DFT results

r²SCAN gives the (11-20) surface of Ca2Cu2AsSb (P-6m2) (6.4 Å film) an electron affinity (EA) of 3.66 eV.
r²SCAN+rVV10 gives Ag1 Rb2 Se4 V1(100) (No. 70) (film 4.4 angstroms in thickness) an ionization energy of 4.13 eV.
r²SCAN gives Ge1 Ru2 Si1 Zr1 (No. 107) an aggregate shear-wave velocity VS of 3.066 km/s and a θD from the mean sound velocity of 405.6 K.
GGA-PBEsol gives a neutral Ti self-interstitial (Ti_i) in As1 Hf1 P1 Ti1 (No. 186) (calculated in a cell of 32 atoms) an average DOS within approximately ±0.4 eV of the Fermi level of 0.395 states/eV per atom.
GGA-PBEsol predicts that vanadium(IV) oxide (VO2) (No. 141) has an average DOS within approximately ±0.4 eV of the Fermi level of 0.639 states/eV per atom, a DOS spin polarization near EF of 89.78 % and a largest single-site spin moment (m_max) of 1.049 μ_B.
r²SCAN predicts that Si-site Ga (Ga_Si) in gamma-YDS (1 of 8 replaced) has an energy of substitution of 6.11 eV.
GGA-PBEsol predicts that Pd substituting for Si in BaSi2 (P6/mmm) (1 in 24) (remark: doubtful) has an energy of substitution of -1.72 eV.
HSE gives Co4 Ni1 Pt1 (No. 191) (remark: doubtful: the cells may be in different spin or electronic states, so their differences needn't come from the stated change) an average DOS within approximately ±0.2 eV of the Fermi level of 0.338 states/eV per atom, a DOS spin polarization near EF of -38.63 % and a largest single-site spin moment (m_max) of 2.209 μ_B.